Calculated properties

Compound & System & Functional & Remark & Result \\
\hline
aqueous cleavage of the Si-Ge bond of Si(OH)2-Ge on an edge of a ten-atom cage cut from silicon and capped with H, as on a (100) face, with Si elsewhere (a cluster model of SiGe) by water & 3 additional explicit water molecules, pure water, associative mechanism & PBE0-D3(BJ)/SMD//B3LYP-D4 & this method missed its lab check; the change with temperature is unreliable; ωB97M-V's barriers for Ge and SiGe are far above those from measured etch rates & log10 of the pseudo-first-order Eyring rate constant per bond in s⁻¹ at 80 °C in pure water 4.1; log10 of the pseudo-first-order Eyring rate constant per bond in s⁻¹ at 160 °C in pure water 4.2 \\
Si-Ge bond breaking by H2O in the water-solvated Si(GeH$_{3}$)(OH)$_{2}$-GeH$_{3}$ cluster model of SiGe & 3 additional explicit water molecules, pure water, associative mechanism & DLPNO-CCSD(T)/CBS//B3LYP-D4 plus ωB97M-V/SMD solvation & this method missed its lab check; the change with temperature is unreliable; ωB97M-V's barriers for Ge and SiGe are far above those from measured etch rates & log10 of the pseudo-first-order Eyring rate constant per bond in s⁻¹ at 80 °C in pure water -0.7; log10 of the pseudo-first-order Eyring rate constant per bond in s⁻¹ at 160 °C in pure water 0.3 \\
the aqueous cleavage of the Si-H bond of Si(OSiH3)(SiH3)2-H (a cluster model of silicon's native oxide) by HF2⁻ with NH4⁺ & 3 further explicit waters, etchant at 1 mol/L, its parts already together, associative path & ωB97M-V/C-PCM//B3LYP-D4 & this method missed its lab check; the change with temperature is unreliable & log₁₀(k$_{TST}$/s⁻¹) per bond (80 °C, [preassociated etchant] = 1 M) 0.8 \\
H$_{3}$O⁺-assisted hydrolytic cleavage of the Ge–O linkage of Ge(OH)$_{3}$-OSiH$_{3}$ (a molecular model of SiGe oxide) in water & with 1 more explicit water and 1 M etchant, adduct-forming associative path & PBE0-D3(BJ)/SMD//B3LYP-D4 & this method missed its lab check; the change with temperature is unreliable; with so few waters the barrier may be far off & log10 of the pseudo-first-order Eyring rate constant per bond in s⁻¹ at 80 °C and 1 mol/L etchant 2.2; log10 of the pseudo-first-order Eyring rate constant per bond in s⁻¹ at 160 °C and 1 mol/L etchant 2.5 \\